Computed values

With ωB97M-V/SMD//B3LYP-D4 with no outer waters, we obtain for the neutral complex [Cr(OH)2(H2O)3] in water (square pyramidal, quintet) a Wiberg bond order from Cr to hydroxide of 0.41, a lowest Wiberg bond order from Cr to water of 0.09 and a highest Wiberg bond order from Cr to water of 0.24.